EAM (force field) predicts that the (110) cubic intermetallic PdCuAl2 surface (Fm-3m) (film thickness 8.5 Å) has a γ_surf of 1.12 J m-2.
HSE06 predicts that the (100) surface of Ni3Al2 (Fdd2) (8.4 Å film) (remark: doubtful: it includes the strain energy of another functional's geometry) has a γ_surf of 2.03 J m-2.
r2SCAN gives the (100) surface of Ba2HfSe4 (I4/mmm) (7.7 Å film) a γ_surf of 0.49 J m-2.
HSE06 predicts that the (100) orthorhombic NbSiC2 surface (Pmn21) (film thickness 7.9 Å) (remark: doubtful: it includes the strain energy of another functional's geometry) has a γ_surf of 1.91 J m-2.